[PET-OMat-S (machine-learned potential)] CoCu (space group Pm-3m): volume = 11 Å³ per atom